non-crystalline InGaZnO4 formed by cooling at 3 kelvin per picosecond, Ga atom (bonded to 4 O at 1.84 to 1.86 Å), pristine structure from quench run 1
functional: DFT-r2SCAN
remark: such values missed their lab check; a learned potential made the glass
⁷¹Ga quadrupolar coupling constant C_Q: 18.3 MHz
asymmetry η_Q of the quadrupole coupling tensor: 0.58